Simulation summary

Task: estimate the PBEsol ΔSCF on r2SCAN+rVV10 geometries result for a C atom (bonded to H, O and 2 C) of intact adsorbed iPrOH on bare W(110) (coverage 0.88 per nm²) (remark: not checked against measurements).
Answer: core-level C 1s binding-energy shift (relative to C bonded to H, O and 2 C in gaseous iPrOH, after adding the adsorbate-free surface's work function) -0.61 eV

Q: What does PBE0-D3(BJ) on r2SCAN+rVV10 geometries give for the reaction Si-N + H2 → Si-H + H-N of one molecule with one Si-N bond in amorphous Si3N4 (at the bond with the lowest transition state found) (remark: barely checked against measurements; a learned potential made the glass; probably about 0.2 eV too low, to judge by coupled cluster on molecules)?
A: The E_a (from the molecule's lowest state next to the bond) is 0.67 eV.

Q: What does GGA-PBEsol give for interfacial B in the Ir(111)/SiO₂(0001) coincidence interface (crystalline SiO₂, α-quartz structure, O-terminated) (0.83 nm² of interface per solute atom, surface cell ratio 13:4, relative rotation 13.9°, residual SiO₂ strain -0.4% / -0.4%) (remark: not checked against measurements; an idealized interface, with no sites tried inside the SiO2; the partner has distorted; a lower, rearranged form isn't counted)?
A: The lowest segregation energy, referenced to an interstitial site in bulk Ir (negative values favour segregation) is -3.14 eV.

Task: estimate the optB88-vdW//rev-vdW-DF2 result for the reaction Al(acac)(CH3)* → Al(acac)* + CH3* on Cu(111) (acac: acetylacetonate) (remark: this method puts whole depositions too far uphill).
Answer: ΔE of reaction with adsorbates at infinite separation 0.94 eV

Q: What does GGA-PBEsol give for Lu-doped layered hexagonal AlN (8.33% of cation sites, layers held flat) (film constrained in plane to the (0001) net of the wurtzite phase, equibiaxial strain +1%, alloy modeled by one Al₄₄Lu₄N₄₈ SQS) (remark: not checked against measurements)?
A: The relative energy with respect to the wurtzite film is 290.3 meV per formula unit.

Task: estimate the LAK result for L21 AlNi₂V (remark: not checked against measurements; the lattice has imaginary phonons at 295 K in one or more functionals).
Answer: G/A (ballistic) across (001) 0.641 ×10¹⁵ S/m², G/A (ballistic) across (110) 0.670 ×10¹⁵ S/m², G/A (ballistic) across (111) 0.698 ×10¹⁵ S/m² and average Sharvin conductance per unit area over all plane orientations 0.673 ×10¹⁵ S/m²

Q: What does rev-vdW-DF2 give for surface-mediated loss of the CH₃C(O)CHC(CH₂)O ligand, Sc(CH₃C(O)CHC(CH₂)O)* → Sc* + CH₃C(O)CHC(CH₂)O*, on Al/Sc-terminated Al₃Sc(111) (remark: the saddle has no imaginary mode on a rigid slab; DFT didn't follow the whole path)?
A: The Sc-C separation at the saddle point for the dissociating bond is 5.71 angstrom, the net adsorbate charge at the transition state from Bader analysis is -0.99 e and the ΔZPE‡ (forward) is -0.02 eV.

Q: What does LAK on r2SCAN geometries give for an In atom (bonded to 4 O at 2.03 to 2.11 Å) in low-density non-crystalline InGaZnO₄ (mass density 5.24 g/cm³) (pristine, quenched model 1) (remark: such values missed their lab check, which had only other elements; a learned potential made the glass)?
A: The quadrupole coupling constant C_Q of ¹¹⁵In is 268 MHz.

Task: estimate the transition-state theory on optB88-vdW//r2SCAN+rVV10 result for the reaction Hf(MeCp)2Me(OMe) → C14H19HfO* + H* (by C-H scission; Hf(MeCp)2Me(OMe) = methoxo(methyl)bis(methylcyclopentadienyl)hafnium) at a full inhibitor layer of bis(dimethylamino)dimethylsilane (bound by SiMe2(NMe2)2 → SiC6H17N2* + ½ H2; 1.9 per nm²) on Ru(0001) (clean surface) (1.57 nm² surface unit cell, gas-phase pressure of 10 Pa) (remark: not checked against measurements; assumes that the H is carried off; the inhibitors move aside, over an unknown barrier; with estimated vibrations).
Answer: log10 of the net turnover frequency in s⁻¹ at 150 °C, neglecting competing reactions -11.1, log10 of the net turnover frequency in s⁻¹ at 250 °C, neglecting competing reactions -9.8 and log10 of the net turnover frequency in s⁻¹ at 350 °C, neglecting competing reactions -8.9

Q: What does ωB97X-D3(BJ) give for gaseous SnHI⁺ (doublet, cation of: hydridoiodotin)?
A: The net atomic charge of tin in the Hirshfeld scheme is 0.77 e, the net atomic charge of hydrogen in the Hirshfeld scheme is 0.02 e, the net atomic charge of iodine in the Hirshfeld scheme is 0.21 e, the Sn Hirshfeld spin population is 0.56, the H Hirshfeld spin population is 0.18 and the I Hirshfeld spin population is 0.25.

Task: estimate the binary-encounter-Bethe (BEB) theory on Hartree-Fock orbitals with an ωB97M-V threshold result for gaseous TiF4(OH2) (name: aquatetrafluorotitanium) (remark: not checked against measurements; Hartree-Fock's electronic state may differ from DFT's).
Answer: total electron-impact ionization cross section at 15 eV 0.0482 Å², total electron-impact ionization cross section at 20 eV 0.690 Å², total electron-impact ionization cross section at 30 eV 3.30 Å², total electron-impact ionization cross section at 50 eV 6.24 Å², total electron-impact ionization cross section at 70 eV 7.61 Å² and total electron-impact ionization cross section at 100 eV 8.36 Å²

Q: What does r2SCAN-D4/SMD//B3LYP-D4 give for H₃PO₄ attack on the germanium model cluster Ge(GeH₃)(OH)₂-GeH₃ with Ge–Ge bond rupture in aqueous solution (associative pathway, 3 additional explicit waters, etchant concentration 1 mol/L) (remark: this method missed its lab check)?
A: The Gibbs free energy of the reactant complex relative to the separated reactants at 25 °C is 0.0 kJ mol⁻¹, the first transition-state free energy with respect to infinitely separated reactants (germanium–oxygen bond formation and hydrogen transfer, 25 °C) is 109.9 kJ mol⁻¹, the ΔG for forming the first intermediate, an adduct, from the separate reactants at 25 °C is 84.7 kJ mol⁻¹, the ΔG‡ of TS2 (Ge–Ge scission, 25 °C) measured from the separated reactants is 129.5 kJ mol⁻¹, the G_rel of intermediate 2 after bond scission and attachment of a new group to the center (25 °C, reference: separated reactants) is 111.2 kJ mol⁻¹ and the product-complex free energy at 25 °C, referenced to the free reactants is -2.7 kJ mol⁻¹.

Task: estimate the r2SCAN+rVV10 result for the reaction H2S(g) → SH* + H* (dissociative adsorption) at the two atoms of one dimer (bare As and bare As) on clean GaAs(001)-β2(2×4) (one of the top dimers, in-plane cell area 2.55 nm²).
Answer: interatomic distance of the newly created S-As bond in the reaction product 2.37 angstrom and interatomic distance of the newly created H-As bond in the reaction product 1.51 angstrom

Q: What does transition-state theory on optB88-vdW//r2SCAN+rVV10 give for the reaction aniline → NHPh* + H* (by N-H scission, opening one of the surface's Si-O bonds) on amorphous SiO₂ with Si-bound CH₃ groups at an areal density of 4.1 nm⁻² (1.45 nm² surface unit cell, gas-phase pressure of 10 Pa) (remark: r2SCAN+rVV10 missed its lab check on sticking probabilities; may include the release of crowding strain; one patch of a glass that a learned potential made; the product can fall back, so it assumes a further step that takes 1 s; the saddle covers only part of the step; the slab may have a lower form)?
A: The log10 of the net turnover frequency in s⁻¹ at 150 °C, neglecting competing reactions is -9.4, the log10 of the net turnover frequency in s⁻¹ at 250 °C, neglecting competing reactions is -10.2, the log10 of the net turnover frequency in s⁻¹ at 350 °C, neglecting competing reactions is -10.8 and the log10 of the net turnover frequency in s⁻¹ at 450 °C, neglecting competing reactions is -11.2.

Q: What does r²SCAN give for an unsupported 0.69-nm-thick nanosheet with (112) faces, made of Al₃Ti (titanium trialuminide) [I4/mmm, No. 139] (D022 structure, 3 atomic layers, 300 K, current along [1-10]) (remark: not checked against measurements; magnetic here, unlike the bulk, perhaps spuriously; functionals differ widely on its moments)?
A: The width-normalised Sharvin conductance G_Sh/W is 3.01 G₀/nm, the ballistic conductance per unit cross-sectional area is 0.341 ×10¹⁵ S/m², the Sharvin conductance per unit area relative to the bulk value is 0.690, the conductivity normalised by its bulk value at the same constant τ is 0.412 and the majority-spin fraction of the ballistic conductance is 34 %.

Task: estimate the r2SCAN with semicore states result for an O atom (bonded to 2 In and 2 Zn at 1.98 to 2.16 Å) in amorphous In-Zn oxide (In:Zn = 1:1) (defect-free, quenched sample 2) (remark: such values missed their lab check; a learned potential made the glass).
Answer: oxygen-17 quadrupolar coupling C_Q 1.70 MHz

Task: estimate the transition-state theory with Eckart tunneling on r2SCAN-D4//ωB97X-D3(BJ) result for the gas-phase protolysis Pt(MeCp)(CH3)3 + HCOOH → Pt(HCOO)(MeCp)(CH3)2 + CH4 (remark: the same calculation in ωB97M-V missed its lab check on rates).
Answer: log10 rate constant (cm3 molecule-1 s-1, 100 °C, high-P limit) -34.0, log10 rate constant (cm3 molecule-1 s-1, 200 °C, high-P limit) -30.1, log10 rate constant (cm3 molecule-1 s-1, 300 °C, high-P limit) -27.5 and log10 rate constant (cm3 molecule-1 s-1, 400 °C, high-P limit) -25.6

Task: estimate the ωB97M-V//ωB97X-D3(BJ) result for the gas-phase dissociative ionization e⁻ + cyclohexanone → C6H9O (SMILES O=C1[CH]CCCC1) + H⁺ + 2 e⁻.
Answer: thermodynamic threshold energy at 0 K 17.28 eV

Q: What does r2SCAN+rVV10 give for a single Ir adatom at a B-type step on Ir(111) with W in every other edge site (remark: this method missed its lab check on barriers; the added element's arrangement is assumed)?
A: The E_a for hopping on the upper terrace is 0.547 eV, the E_d for hopping along the lower side of the step edge is 1.254 eV, the hopping barrier for interlayer transport down the step, measured from the upper-edge site is 0.309 eV, the Ehrlich-Schwoebel (ES) barrier, hopping mechanism, as descent saddle minus terrace saddle is -0.918 eV, the E_ex for descent of the step (from the upper edge) is 0.769 eV and the saddle-point energy for step descent by exchange relative to the terrace-diffusion saddle point is -0.458 eV.

Q: What does RPBE//rev-vdW-DF2 give for the loss of one O atom from adsorbed MoOCl₄ to the Mo(321) surface, leaving MoCl₄* and O*, at a hydrogen precoverage of 10.8 atoms per nm² (supercell area of 1.11 nm²) (remark: the barrier may be too high, as the path starts above the reactants' lowest state; the layer rearranges into a higher form than its reference, and a lower one may exist; further bonds break past the saddle)?
A: The apparent activation energy relative to the gas-phase reactant is -2.26 eV.

Task: estimate the CCSD(T)//ωB97X-D3(BJ) result for the gas-phase dissociation Al(O)Me → AlO + CH3 (remark: not checked against measurements).
Answer: bond strength (BDE, 0 K) 3.12 eV

Q: What does r2SCAN + T-matrix and Boltzmann transport give for a substitutional vanadium dopant in cubic diamond (carbon) (1 × 10^20 defects per cm^3, each with charge -1 and 2 unpaired electrons, no phonon scattering by free carriers) (remark: this method missed its lab check on dopants that give free carriers; leaves out scattering by the defect's spin or reorientation)?
A: The ⟨τ_ph-def⁻¹⟩ at 4 THz (mass difference only) is 0.55 ns⁻¹, the ⟨τ_ph-def⁻¹⟩ at 6 THz (mass difference only) is 3.9 ns⁻¹, the ⟨τ_ph-def⁻¹⟩ at 8 THz (mass difference only) is 22 ns⁻¹, the ⟨τ_ph-def⁻¹⟩ at 12 THz (mass difference only) is 350 ns⁻¹, the ⟨τ_ph-def⁻¹⟩ at 16 THz (mass difference only) is 99 ns⁻¹ and the ⟨τ_ph-def⁻¹⟩ at 24 THz (mass difference only) is 73 ns⁻¹.

Q: What does ωB97M-V with measured sublimation enthalpies and rev-vdW-DF2's formation energy of the solid give for the reaction Ru(EtCp)2(g) + SiH3CH3(g) → RuSi(s) + 2 cyclo[C(CHCH3)CHCHCHCH](g) + 1/7 cyclo[C(CCH2)CHCHCHCH](g) + 25/7 H2(g) (remark: this method missed its lab check)?
A: The reaction enthalpy ΔH at T = 298 K is 2.36 eV.

Q: What does rev-vdW-DF2 give for adsorbed SiH₃OH on Si-terminated Mo₃Si(110)?
A: The d_min(Si–Mo), adsorbate Si to surface Mo is 2.67 angstrom, the shortest bond from adsorbate Si to surface Si is 2.76 angstrom, the d_min(H–Mo), adsorbate H to surface Mo is 1.81 angstrom, the length of the O–H bond in the adsorbed state is 0.97 angstrom, the length of the O–Si bond in the adsorbed state is 1.66 angstrom and the r_max(Si–H), adsorbate-internal bonds is 1.72 angstrom.